DFT results

1. Mg2Hf2CuAgZn2 (P-4m2): r2SCAN MgHfCuZn–MgHfAgZn mixing energy (F-43m endmembers as reference) -0.048 meV/atom